Simulation summary

* NbSi₂ in P6₂22, unsupported Ø 0.97 nm nanowire with [101̄0] axial orientation, made, wire stoichiometry Nb₁₄Si₂₈, 42 atoms in the 1D unit cell: r²SCAN average change in bond distances from the unrelaxed bulk cut to the optimized geometry -1.4 %, largest center-to-center distance between atoms across the nanowire 8.2 Å